DFT results

niobium vanadium phosphide NbV₂P [Cmcm], (001) surface plane
functional: RPA, on RPBE's structures
E_ads^RPA(CO): -3.45 eV

LaAg₂Cd intermetallic [Fm3̄m], (110) surface plane
functional: RPA, on RPBE's structures
E_ads^RPA(CO): -0.72 eV

LiAg₃ intermetallic [I4/mmm], (112) surface plane
functional: RPA, on RPBE's structures
remark: relaxed again to a volume 8% larger than its try's
E_ads^RPA(CO): -0.20 eV

RhCuAl₂ intermetallic [Cmme], (110) surface plane
functional: RPA, on RPBE's structures
E_ads^RPA(CO): -1.17 eV